DFT results

[HISS] a Si dangling bond (backed by two O and one Si) with added S near the interface of SiO2 on Si(001) (model 2), 0.9 Å into the amorphous SiO2 from interface 1 (remark: one site in one model; a nearby site is lower; a lower state of another sort isn't counted; the site was built around H, so may be tight; a lower structure may be missing; the passivant also bonds to other atoms; includes a wider rearrangement of the stack; its rebonding leaves an atom further out short of a bond; not checked against measurements): binding energy E_b referenced to an isolated S atom, positive for a bound state, with the defect charge unchanged at 0 = 3.82 eV